DFT results

Formula; Space group; Case; Functional; Remark; Result
MnTiSb; P4/nmm; -; PET-OMat-S (machine-learned potential); without LO-TO splitting; highest phonon wavenumber at q = 0 (without LO–TO splitting) 291 cm⁻¹
Ba2YO3F; P4/nmm; (100) surface, 8.7 Å film; HSE06; -; computed minimum vertical band gap 3.780 eV